- Mg2C3 (C2/m), interstitial Cu: r²SCAN relaxation volume Ω_rel of an interstitial copper atom 17.2 Å3, M_tot(host cell + one Cu atom) − M_tot(host cell) 0.00 μ_B